Computed values

* orthorhombic ditantalum pentoxide (space group Cmmm, No. 65), Fe(Ta), 1-in-8 replacement: WC net magnetic moment of the simulation cell (spin only) 3 μ_B, maximum spin magnetic moment on a single atom 2.036 μ_B
* epsilon-iron monosilicide (space group P213, No. 198), Bi(Si), 1-in-16 replacement: DFT-PBEsol (remark: doubtful) net magnetic moment of the simulation cell (spin only) 1 μ_B
* NaGaGeS4 (space group I-4), Al substituting for Ge, 1 in 4: r2SCAN+rVV10 net magnetic moment of the simulation cell (spin only) 0.926 μ_B, maximum spin magnetic moment on a single atom 0.092 μ_B
* trigonal RbAg3Te2 (space group P-3m1, No. 164), H(i) (q = 0), simulation box of 36 atoms: r2SCAN+rVV10 net magnetic moment of the simulation cell (spin only) 1 μ_B, maximum spin magnetic moment on a single atom 0.199 μ_B